Compound & Case & Method & Force pulling the O atom back toward the surface at 5.37 fs [eV/Å] & Force pulling the O atom back toward the surface at 11.05 fs [eV/Å] & Force pulling the O atom back toward the surface at 16.34 fs [eV/Å] & Force pulling the O atom back toward the surface at 24.33 fs [eV/Å] & Force pulling the O atom back toward the surface at 35.29 fs [eV/Å] & Force pulling the O atom back toward the surface at 49.17 fs [eV/Å] \\
\hline
fluorinated bixbyite In2O3(111), with 10.1 F per nm² & recoil ejection of O from the surface, kick along the outward normal to the O atom, which has 4 O-In bonds to the surface and lies 2.36 Å below the highest atom, 1.78 nm² cell at 0 K, one trajectory after a recoil of 8.522 eV & r2SCAN molecular dynamics & 1.68 & 3.37 & 4.55 & 3.71 & 1.45 & 0.91 \\